optB88-vdW predicts that SnHfO4 in I41/a (on the lattice of SnGeO4) (remark: doubtful) has a hole conductivity effective mass (directional harmonic mean) of 2.028 m0. PBEsol predicts that tetragonal PbTi2SnO6 in No. 99 ((110) plane strained biaxially by -0.75%) has a hole conductivity effective mass (directional harmonic mean) of 0.442 m0, a total energy per atom referenced to zero strain of 0.797 meV/atom and a mean biaxial stress (tension positive) of -1.044 GPa. PBE gives CdZnIn4O8 in F-43m (remark: doubtful) a hole conductivity effective mass (directional harmonic mean) of 3.616 m0. GLLB-SC predicts that delafossite CuRhO2 in R-3m (-0.8% uniaxial strain along [1-100]) (remark: doubtful) has a hole conductivity effective mass (directional harmonic mean) of 2.095 m0. PBEsol gives trigonal Hf2GeO6 in No. 164 a hole conductivity effective mass (directional harmonic mean) of 0.967 m0. PBE gives β-Li2TiO3 ((100) plane strained biaxially by -1%) (remark: doubtful) a hole conductivity effective mass (directional harmonic mean) of 1.557 m0. PBE predicts that tetragonal ordered Cs0.5Rb0.5Br in No. 123 (remark: doubtful) has a hole conductivity effective mass (directional harmonic mean) of 1.393 m0. GLLB-SC gives orthorhombic CsCu2Br3 in No. 63 a hole conductivity effective mass (directional harmonic mean) of 1.405 m0. PBEsol gives rhombohedral Ga5ScN6 in No. 146 (cell parameters taken from Ga5AlN6) a hole conductivity effective mass (directional harmonic mean) of 0.674 m0. PBE+D3(BJ) gives monoclinic WMoS3Se in No. 8 (-3% biaxial strain parallel to (100), zero out-of-plane strain) a hole conductivity effective mass (directional harmonic mean) of 0.906 m0, a total energy per atom referenced to zero strain of 30.61 meV/atom and a mean biaxial stress (tension positive) of -9.508 GPa. r2SCAN predicts that tetragonal ordered Cd0.5Zn0.5Se in No. 115 has a hole conductivity effective mass (directional harmonic mean) of 0.253 m0. mBJ gives rhombohedral GaScO3 in No. 161 (remark: doubtful) a hole conductivity effective mass (directional harmonic mean) of 2.371 m0.